First-principles data

BePt (No. 123) by r2SCAN -> V/N 11 A^3/atom
NTa₂ (No. 164) by PBEsol -> ρ(300 K) 14 uOhm cm [lab value: NTa2 (hexagonal): resistivity = 263 μΩ cm]
Al₃PS₃ (No. 25) by HSE06 -> calculated lowest direct bandgap 2.60 eV
CsP₂RbS₆ (No. 44) by HSE06 -> calculated energy band gap 3.0 eV
CO₃Tl₂ (No. 12) by HSE06 -> formation enthalpy -1.2 eV atom⁻¹ [lab value: CO3Tl2 (monoclinic, C2/m): formation enthalpy = -699 kJ/mol (298 K)]
MoO₃·H₂O (No. 4) by r2SCAN -> electronic part of the relative permittivity at the r²SCAN level 4.42
Rh4Sn7 (I4mm) by r2SCAN -> current spin polarization P (majority minus minority) 0.0 %, lowest intraband plasma frequency over all polarization directions 3.31 eV, maximum directional plasma frequency ωp,max 4.60 eV, electron mean free path–resistivity product λρ_0 18.7 10⁻¹⁶ Ω m², resistivity–mean free path product along the most favorable axis 13.5 10⁻¹⁶ Ω m², ρλ figure of merit along the least favorable axis 23.2 10⁻¹⁶ Ω m²
AsPSb (No. 164) by r2SCAN -> magnetic moment 0.0 μ_B/atom
FOSc (No. 11) by r2SCAN -> mass density 3.87 g/cm3, energy above the convex hull of competing phases 30 meV/atom, cohesive energy of the solid 6.63 eV atom⁻¹
Cu₃Te₂ (No. 113) by r2SCAN -> formation enthalpy -0.1 eV atom⁻¹
defect chalcopyrite In₂Te₄Zn by an independent-particle absorption spectrum (r2SCAN+rVV10, shifted to HSE06's gap) -> birefringence value (Δn) at λ = 589 nm 0.067, refractive index n (λ = 589 nm) 3.48, calculated offset of the absorption edge above Eg 0.06 eV
B₄Rh₃Ru₂Sr₂ (No. 69) by r2SCAN -> r2SCAN logarithmically averaged phonon energy ħω_log 22.2 meV, r2SCAN London penetration depth λL in the clean limit 76 nm, ξ0 (clean limit, r2SCAN) 128 nm, superconducting gap variation over the Fermi surface (r2SCAN) 83 %, λ⟨ω²⟩ (r2SCAN) 610 meV²
AuClHSc (No. 36) by r2SCAN+rVV10 -> formation enthalpy -1.0 eV atom⁻¹
CaTl2 (P63/mmc) by r2SCAN+rVV10 -> mass density 8.81 g/cm3, energy above the convex hull of competing phases 1 meV/atom, cohesive energy of the solid 2.69 eV atom⁻¹, electronic DOS g(EF) 0.21 per eV per atom
BaMo₂P₂ (No. 139) by PBEsol -> mass density 6.43 g/cm3, electronic DOS g(EF) 0.66 per eV per atom
Tc₃Ti (No. 166) by r2SCAN -> formation enthalpy -0.3 eV atom⁻¹
Ga₃PTe₃ (No. 7) by r2SCAN+rVV10 -> calculated energy band gap 0.3 eV
delafossite CuScO2 (R-3m) by r2SCAN -> electronic part of the relative permittivity at the r²SCAN level 5.53
ordered Mg₀.₆₂₅Hg₀.₃₇₅ (No. 193) by r2SCAN+rVV10 -> mass density 7.10 g/cm3, energy above the convex hull of competing phases 3 meV/atom, cohesive energy of the solid 1.64 eV atom⁻¹, electronic DOS g(EF) 0.28 per eV per atom
BaO₁₂Sr₃Ti₄ (No. 123) by at 0 K, the Pockels tensor -> max. clamped EO coefficient rij 0.00 pm/V, largest clamped electro-optic figure of merit n³r/ε with ε along the field 0.00 pm/V, n³r^S in the optimum orientation 0.0 pm/V
Ba2GaSi3 (P-6m2) by PBEsol -> mass density 4.74 g/cm3, electronic DOS g(EF) 0.45 per eV per atom
Pb5Ta4O15 (C2) by HSE06 (remark: without LO-TO splitting) -> ω_max(Γ) 888 cm⁻¹
ClHZr (No. 166) by r2SCAN -> mass density 4.48 g/cm3, energy above the convex hull of competing phases 55 meV/atom, cohesive energy of the solid 4.35 eV atom⁻¹, electronic DOS g(EF) 0.28 per eV per atom
Sc3Ir (Pnma) by r2SCAN -> electron group velocity at the Fermi surface 2.15 10⁵ m/s